{"compound": "rock-salt ScN", "system": "(100) slab, atoms: as cut", "method": "r2SCAN", "ionisation potential from a semi-local functional [eV]": 3.69, "electron affinity (semilocal DFT) [eV]": 3.38}
{"compound": "tetragonal HfSiO4", "space_group": "I41/amd, tetragonal", "system": "(100) slab, against: Si", "method": "r²SCAN+rVV10", "ionisation potential from a semi-local functional [eV]": 8.33, "electron affinity (semilocal DFT) [eV]": 2.31}
{"compound": "monoclinic InNb3O9", "space_group": "P21/m, monoclinic", "system": "(10-2) slab", "method": "r²SCAN+rVV10", "remark": "about 0.4 eV less on a face of like energy; the crystal distorts in a learned potential", "ionisation potential from a semi-local functional [eV]": 7.89, "electron affinity (semilocal DFT) [eV]": 4.84}
{"compound": "cubic KAlO2", "system": "(111) slab, atoms: as cut", "method": "r²SCAN+rVV10", "ionisation potential from a semi-local functional [eV]": 5.52, "electron affinity (semilocal DFT) [eV]": 1.85}
{"compound": "orthorhombic ordered In0.5GaAl0.5O3", "space_group": "Pna21, orthorhombic", "system": "(120) slab, atoms: as cut", "method": "r2SCAN", "ionisation potential from a semi-local functional [eV]": 7.01, "electron affinity (semilocal DFT) [eV]": 3.87}
{"compound": "rhombohedral MgZrO3", "space_group": "R-3, rhombohedral", "system": "(0001) slab", "method": "r²SCAN+rVV10", "remark": "about 1.3 eV more on a face of like energy", "ionisation potential from a semi-local functional [eV]": 6.06, "electron affinity (semilocal DFT) [eV]": 0.98}
{"compound": "α-SrSiO3", "space_group": "C2/c, monoclinic", "system": "(10-1) slab, atoms: as cut", "method": "r²SCAN+rVV10", "ionisation potential from a semi-local functional [eV]": 7.63, "electron affinity (semilocal DFT) [eV]": 2.38}
{"compound": "orthorhombic In2AlP3", "space_group": "Imm2, orthorhombic", "system": "(010) slab, against: InP", "method": "r2SCAN", "ionisation potential from a semi-local functional [eV]": 5.49, "electron affinity (semilocal DFT) [eV]": 3.68}
{"compound": "scheelite-type PrAsO4", "system": "(001) slab", "method": "r2SCAN", "remark": "4f levels left out", "ionisation potential from a semi-local functional [eV]": 7.52, "electron affinity (semilocal DFT) [eV]": 2.41}
{"compound": "CaLaMgTaO6", "space_group": "P21", "system": "(001) surface, against: GaAs", "method": "r²SCAN+rVV10", "remark": "from the mean of two faces 0.7 eV apart; about 1.1 eV more on a face of like energy", "ionisation potential from a semi-local functional [eV]": 5.84, "electron affinity (semilocal DFT) [eV]": 1.03}
{"compound": "tetragonal GaAlTeO6", "space_group": "P42nm, tetragonal", "system": "(101) slab, against: GaAs", "method": "r²SCAN+rVV10", "remark": "about 0.9 eV more on a face of like energy", "ionisation potential from a semi-local functional [eV]": 7.44, "electron affinity (semilocal DFT) [eV]": 4.82}
{"compound": "tetragonal ordered CdTe0.5Se0.25S0.25", "space_group": "I-4, tetragonal", "system": "(110) slab, against: CdTe", "method": "r²SCAN+rVV10", "ionisation potential from a semi-local functional [eV]": 5.74, "electron affinity (semilocal DFT) [eV]": 4.64}
{"compound": "tetragonal TlNdTe4", "space_group": "P4/nbm, tetragonal", "system": "(100) slab", "method": "r²SCAN+rVV10", "remark": "4f levels left out", "ionisation potential from a semi-local functional [eV]": 4.42, "electron affinity (semilocal DFT) [eV]": 4.14}
{"compound": "monoclinic Ca3Al2P4", "space_group": "C2/c, monoclinic", "system": "(10-1) slab, atoms: as cut", "method": "r²SCAN+rVV10", "ionisation potential from a semi-local functional [eV]": 3.75, "electron affinity (semilocal DFT) [eV]": 2.25}
{"compound": "BiScSe3", "space_group": "Pnma", "system": "(001) surface", "method": "r²SCAN+rVV10", "ionisation potential from a semi-local functional [eV]": 5.75, "electron affinity (semilocal DFT) [eV]": 4.41}
{"compound": "monoclinic ZrSi2O6", "space_group": "C2/c, monoclinic", "system": "(100) slab, against: InP", "method": "r2SCAN", "ionisation potential from a semi-local functional [eV]": 8.76, "electron affinity (semilocal DFT) [eV]": 3.17}